## diamond-cubic Ge (Fd-3m)
PBE results
lattice parameter along the a axis: 5.759 Å
measured: a = 5.65 Å (single crystal, 300 K)

## Cd3SeTe2(010) surface (Imm2), 6.7 Å film
LAK results
electron affinity: 3.8 eV

## beta-GaSe (P63/mmc), point defect Cl_Se, under +2.4% of biaxial strain in the (0001) plane, 1 in 16
r2SCAN+D3(BJ) results
remark: doubtful: the moment doesn't fit the electron count, so bands are partly filled on this k-mesh
total magnetic moment per cell: 0.555 Bohr magnetons
largest single-site spin moment (m_max): 0.037 Bohr magnetons

## LaTi2TaO8 (I-4m2), (100) surface, 3.5 Å film
PBE results
electron affinity: 4.1 eV

## GaSb (R3m), point defect Si_Ga, under -1.5% of biaxial strain in the (111) plane, 1 in 16
PBE results
remark: doubtful
energy of substitution: 1.2 eV

## Bi2Te2Se (R-3m), isolated sheet, 2 layers
LDA results
energy of cleavage: 0.4 J m⁻²

## Sr2Ni2SiGe (Pmm2)
PBEsol results
lattice parameter along the a axis: 3.997 Å
b-axis lattice constant: 4.616 Å
c lattice constant: 6.929 Å

## gamma-SnF2 (P41212)
LDA results
remark: doubtful: it includes the strain energy of another functional's geometry
formation energy per atom: -2.4 eV atom⁻¹
measured: SnF2 (monoclinic, C2/c): formation enthalpy -649 kJ/mol